Calculated properties

With HSE06-D3//r2SCAN+rVV10, we obtain for 3-hexyne adsorbed on α-cristobalite SiO2(101) with 4.9 single silanols per nm² (undissociated, 0.61 molecules/nm²) (remark: the same calculation in r2SCAN+rVV10 missed its lab check) an adsorption energy (negative if bound) of -0.77 eV.